compound; space group; case; functional; energy gap at the PBEsol+U+V level [eV]
trigonal Fe2Ga2S5; P-3m1, No. 164; element: Fe; PBEsol+U+V (U and V by linear response); 0.94